First-principles data

the reaction Mo((CH3)3CN)2Cl2* → Mo(CH3C(CH2)(CH3)N)((CH3)3CN)Cl2* + H* on Mo(110) precovered with 11.4 Si per nm², 1.75 nm² cell | harmonic transition-state theory on optB88-vdW//rev-vdW-DF2 (remark: the same calculation in rev-vdW-DF2 missed its lab check on clean surfaces' barriers; the surface itself rearranges; may be too fast, as any rise to the separated fragments isn't counted) | log10 γ at 300 °C, γ = reaction probability per gas-surface collision: -2.1
elementary step Al(C<sub>2</sub>H<sub>5</sub>)<sub>3</sub>* → Al(C<sub>2</sub>H<sub>5</sub>)<sub>2</sub>* + C<sub>2</sub>H<sub>5</sub>* on NiAl(110) (Al/Ni termination) precovered with 2.1 PF<sub>3</sub> per nm², surface cell area 0.94 nm² | harmonic transition-state theory on RPBE//rev-vdW-DF2 (remark: may be too fast, as any rise to the separated fragments isn't counted; the reactant is unbound in this method, so this means little) | log10 k<sub>f</sub>(200 °C) in s⁻¹: 12.2 | log10 k<sub>f</sub>(300 °C) in s⁻¹: 12.3 | log10 k<sub>f</sub>(400 °C) in s⁻¹: 12.4
monoclinic ZrO2 [P21/c], Nb on Zr's site next to interstitial O, charge 0, spin 1/2, about C1 symmetry, nucleus: O with 1 O at 2.03 Å and 3 Zr at 2.10 to 2.21 Å, 2.03 Å from the atom with the most spin | HSE06 (remark: this charge is never the stable one) | ¹⁷O HFC principal value A<sub>ii</sub> (lowest in magnitude): 14.8 MHz | oxygen-17 hyperfine interaction tensor eigenvalue with the middle absolute value: 15.6 MHz | ¹⁷O principal hyperfine coupling constant (largest in magnitude): -187 MHz | core spin-polarisation contribution to A<sub>iso</sub>(¹⁷O): 58.8 MHz
clean TiN(100) surface, ordered monolayer of the carboxylic acid C19H38O2 (R-COOH → RCOO* + ½ H2, R = octadecyl), packing density 3.2 molecules/nm², 2 per supercell | optB88-vdW on rev-vdW-DF2 geometries (remark: this kind of calculation missed its lab check; such changes were mostly too negative; noisy by about 0.05 eV) | work function difference (coated minus uncoated): 0.21 eV
the aqueous cleavage of the Si-O bond of Si(OH)3-OB(OH)2 (a cluster model of borosilicate glass) by two HF, 3 further explicit waters, etchant at 1 mol/L, its parts already together, an alternative to the lowest path found, associative path | LC-ωPBE-D3(BJ)/SMD//B3LYP-D4 (remark: this method missed its lab check) | Gibbs free energy barrier at 25 °C (largest rise from the reactants or any preceding minimum): 61.8 kJ mol⁻¹
AlN, silicon replacing aluminum adjacent to the aluminum vacancy, charge +1, spin 3/2, about C1 symmetry, nucleus: Al with 4 N at 1.87 to 1.92 Å, 5.05 Å from the atom with the most spin | PBEsol on HSE06 geometries (remark: the ground state is unsure; the isotropic part lacks core polarization) | ²⁷Al isotropic hyperfine coupling constant: -8.66 MHz | ²⁷Al anisotropic hyperfine constant b (A∥ = a + 2b): 0.36 MHz
yttrium- and germanium-doped Pca2_1 HfO<sub>2</sub> with the two dopants on 12.5% and 6.25% of the cation sites respectively and 3.12% of the O sites vacant for charge compensation, fully relaxed (zero stress), one Hf<sub>26</sub>Y<sub>4</sub>Ge<sub>2</sub>O<sub>62</sub> SQS realization, single ferroelectric domain, Voigt axes 1 ∥ long lattice vector and 3 ∥ P counted from fluorite | HSE06 (remark: not checked against measurements; functionals disagree widely) | d<sub>33</sub>: -1.5 pm/V | film piezoelectric modulus d33,f under substrate clamping, along c: -2.57 pm/V
amorphous In-Zn oxide (In:Zn = 2:1), Zn atom (bonded to 4 O at 1.94 to 2.06 Å), defect-free, quenched sample 8 | r²SCAN with semicore states (remark: such values missed their lab check; a learned potential made the glass; the sign means little, as η is near 1) | C_Q(⁶⁷Zn): 16.8 MHz
an O vacancy holding one H in amorphous In-Sn-Zn oxide (In:Sn:Zn = 1:1:1), mean over sites | r²SCAN + transition-state theory (remark: a learned potential made the glass; not checked against measurements; in r2SCAN it would probably ionise first at some sites) | log10 of the rate in Hz at 100 °C for the lowest-barrier hop that takes H off a metal and into a hydroxyl, charge +1: -0.9 | log10 of the rate in Hz at 250 °C for the lowest-barrier hop that takes H off a metal and into a hydroxyl, charge +1: 3.1 | log10 of the rate in Hz at 400 °C for the lowest-barrier hop that takes H off a metal and into a hydroxyl, charge +1: 5.4
InN, lanthanum replacing indium, isotropic average, with 1e20 neutral defects per cm³ | r²SCAN + T-matrix and Boltzmann transport (remark: this method missed its lab check) | loss of lattice thermal conductivity (LTC) at 300 K: 43 % | added lattice thermal resistivity Δ(1/κ<sub>L</sub>) at 300 K: 6.3 m K/kW
OsAl [Pm-3m], cobalt replacing osmium | r2SCAN | Bader charge on Co: -1.04 e | Co site moment, m(Co): 0 Bohr magnetons | V<sub>rel</sub>: -3.3 Å³ | minimum Co-Al distance: 2.56 Å | minimum Co-Os distance: 2.99 Å
OH/H-terminated Ge(100)-(2×1) (one of each per dimer, all OH on one side of the row), etch step (*Ge)2(*GeH)Ge(OH) + H2O(g) → (*Ge)(*GeH)Ge(OH)2 + *GeH (H2O breaking the Ge-Ge back bond), at the Ge that loses its 2.45 Å bond, starting from O at 1.80 Å and Ge at 2.44, 2.45, 2.52 Å, 1.28 nm² surface cell | transition-state theory on r²SCAN+rVV10 (remark: this method missed its lab check on barriers) | log10 reaction rate (s⁻¹ per free site, from gas, 1 Torr, 250 °C): -5.9 | log10 reaction rate (s⁻¹ per free site, from gas, 1 Torr, 600 °C): -2.5 | log₁₀ of the surface reaction rate constant k (s⁻¹) from the adsorbed state at 25 °C: -12.8 | log₁₀ of the surface reaction rate constant k (s⁻¹) from the adsorbed state at 250 °C: -2.1 | log₁₀ of the surface reaction rate constant k (s⁻¹) from the adsorbed state at 600 °C: 3.7
monoclinic (P21/c) ZrO2 with Sc on 6.25% of the cation sites and Cl on 3.12% of the anion sites, stress-free, one quasi-random Zr30Sc2O62Cl2 cell | HSE06 on r²SCAN+rVV10 geometries (remark: not checked against measurements) | HOMO energy relative to the polar Pca2_1 phase, anion-aligned: 0.01 eV | conduction-band-minimum shift from the polar Pca21 phase's value, anion-aligned: -0.14 eV
corundum (Al<sub>2</sub>O<sub>3</sub>), carbon replacing oxygen adjacent to a hydrogen interstitial, total spin moment of 1 μB in the -2 charge state and 0 μB in the -3 charge state | DD-r²SCAN (remark: one charge is never the lowest (negative U); the pair isn't bound at some charges) | mass-weighted lattice relaxation ΔQ between the -2 and -3 charge states: 2.80 amu^½ Å | peak atomic displacement for the -2/-3 charge-state pair: 0.32 Å
clean Si(001)-2×1, band of the scissor of GeH2 bonded to two Ge (mixed with the scissor of GeH2 bonded to Ge; one mode per cell) at the reacting site after the step Ge2H6(g) → Ge2H5* + H* (at neighbouring atoms of two dimers in one row (bare Si and bare Ge)), 2.4 nm² cell | r²SCAN+rVV10 (remark: the product may have lower forms) | harmonic vibrational frequency: 842 cm^-1 | harmonic frequency with H replaced by D: 601 cm^-1
gaseous Sc(C13H28N3)(C5H5)2 (C13H28N3 has SMILES CC(C)N=C([N-]C(C)C)N(C(C)C)C(C)C), from the solid, SG P21/c, 4 formula units in the primitive cell, packing transferred from the Y analogue (hypothetical) | rev-vdW-DF2 | net dipole moment: 2.66 D | d<sub>avg</sub>(Sc–N): 2.214 Å | d<sub>avg</sub>(Sc–C): 2.515 Å